Calculated properties

r²SCAN run on Cu₃Ga₂(SeO₃)₆ (space group P2₁/c, #14), (001) surface plane, top layer O (out of SeO), then half a layer of O, Se (out of SeO) and 2 O finished: filled surface states above valence top = 0.30 eV, tensile surface stress averaged over directions = 0.1 N/m
r²SCAN+rVV10 run on Ag₂CdSiTe₂Se₂ (space group C2, #5), (001) surface plane, top layer half a layer of Cd, then Te finished: filled surface states above valence top = 0.11 eV, tensile surface stress averaged over directions = 0.2 N/m
r²SCAN run on scandium titanium oxide (Sc₂TiO₅) (space group Cmc2₁, #36), (010) surface plane, top layer O, then O and ScTi finished: filled surface states above valence top = 0.45 eV, tensile surface stress averaged over directions = -0.3 N/m
r²SCAN+U+rVV10 run on Ca3Fe2O5Cl2 (space group I4/mmm), (105) surface, ending in half a plane of Ca over O finished: filled surface states above valence top = 0.39 eV, empty surface states below conduction bottom = 0.43 eV, tensile surface stress averaged over directions = 1.5 N/m
r²SCAN+rVV10 run on Bi4(P2Se6)3 (space group P-1), (-111) surface, ending in 6 Se over Se finished: filled surface states above valence top = 0.17 eV, tensile surface stress averaged over directions = 0.1 N/m
r²SCAN run on CaFe2O4-type BaLa₂O₄, (001) surface plane, top layer O, then O and Ba finished: filled surface states above valence top = 0.16 eV, empty surface states below conduction bottom = 0.17 eV, tensile surface stress averaged over directions = -0.4 N/m
r²SCAN run on Ca2Nb2O7 (space group Cmc21), (110) surface, ending in CaO over O finished: filled surface states above valence top = 0.15 eV, tensile surface stress averaged over directions = 0.2 N/m
r²SCAN run on potassium gold fluoride (KAuF₆) (space group R3̄m, #166), (101̄0) surface plane, top layer F, then 2 F and KAu finished: filled surface states above valence top = 0.10 eV, tensile surface stress averaged over directions = 0.2 N/m
r²SCAN run on SrAg2V4O12 (space group P4/nbm), (110) surface, ending in half a plane of SrAg over 2 O finished: filled surface states above valence top = 0.26 eV, empty surface states below conduction bottom = 0.26 eV, tensile surface stress averaged over directions = -0.7 N/m
r²SCAN run on H-type La₂Si₂O₇, (100) surface plane, top layer O, then Si, O, LaO, La, 6 O, LaSi, 2 Si and O finished: filled surface states above valence top = 0.50 eV, empty surface states below conduction bottom = 0.19 eV, tensile surface stress averaged over directions = 1.4 N/m
r²SCAN run on Mn₂Fe(CN)₆ (space group P3̄1m, #162), (112̄0) surface plane, top layer N (out of C₂N), then half a layer of C, 2 N, 2 C (out of C₂N) and Mn₂Fe finished: filled surface states above valence top = 0.57 eV, tensile surface stress averaged over directions = 0.5 N/m
r²SCAN+U run on CoSO4 (space group Pnma), (100) surface, ending in O over S and 3 O finished: filled surface states above valence top = 0.68 eV, tensile surface stress averaged over directions = 0.7 N/m
r²SCAN+rVV10 run on KPrSiS₄ (space group P2₁, #4), (101̄) surface plane, top layer Pr, then S (remark: 4f levels left out) finished: filled surface states above valence top = 0.42 eV, tensile surface stress averaged over directions = -0.1 N/m
r²SCAN run on K₂In₂B₂P₄O₁₆(OH)₂ (space group P1̄, #2), (120) surface plane, top layer O, then O and O finished: filled surface states above valence top = 1.15 eV, empty surface states below conduction bottom = 0.27 eV, tensile surface stress averaged over directions = 0.8 N/m
r²SCAN run on warwickite MgGaO(BO₃), (001) surface plane, top layer half a layer of O, then Ga finished: filled surface states above valence top = 0.15 eV, tensile surface stress averaged over directions = 0.8 N/m
r²SCAN run on potassium samarium fluoride (KSmF₄) (space group Pnma, #62), (101) surface plane, top layer F, then half a layer of F, K, half a layer of F and Sm (remark: 4f levels left out) finished: filled surface states above valence top = 0.26 eV, empty surface states below conduction bottom = 1.20 eV, tensile surface stress averaged over directions = 0.9 N/m
r²SCAN run on kukharenkoite-(La) (Ba₂La(CO₃)₃F), (013) surface plane, top layer F, then 4 O finished: filled surface states above valence top = 0.22 eV, empty surface states below conduction bottom = 0.64 eV, tensile surface stress averaged over directions = 0.7 N/m
r²SCAN run on magnesium niobium fluoride (MgNbF₆) (space group C2/m, #12), (111̄) surface plane, top layer half a layer of F, then F finished: filled surface states above valence top = 0.35 eV, tensile surface stress averaged over directions = 0.0 N/m
r²SCAN+rVV10 run on rock-salt NaBr (space group Fm3̄m, #225), (210) surface plane, top layer half a layer of NaBr, then NaBr finished: filled surface states above valence top = 0.13 eV, tensile surface stress averaged over directions = 0.2 N/m
r²SCAN+U run on calcium cobalt tungsten oxide (Ca₂CoWO₆) (space group P2₁/c, #14), (101̄) surface plane, top layer O, then O finished: filled surface states above valence top = 0.23 eV, tensile surface stress averaged over directions = 0.2 N/m
r²SCAN run on strontium bismuth vanadium oxide (Sr₂BiV₃O₁₁) (space group P1̄, #2), (101̄) surface plane, top layer O, then O, O, SrO, SrVO, BiVO₂ and V finished: filled surface states above valence top = 0.14 eV, tensile surface stress averaged over directions = 0.4 N/m
r²SCAN+rVV10 run on barium strontium arsenide (Ba₂SrAs₄) (space group Fdd2, #43), (100) surface plane, top layer As, then As and Ba₂Sr finished: filled surface states above valence top = 0.37 eV, tensile surface stress averaged over directions = -0.9 N/m
r²SCAN+rVV10 run on vacancy-ordered double perovskite Rb₂PdCl₆, (331) surface plane, top layer 2 Cl, then RbCl finished: filled surface states above valence top = 0.23 eV, tensile surface stress averaged over directions = 0.0 N/m
r²SCAN run on cation-ordered rock-salt Li₃NbO₄, (100) surface plane, top layer Li₃O₃, then NbO finished: filled surface states above valence top = 0.41 eV, tensile surface stress averaged over directions = 1.9 N/m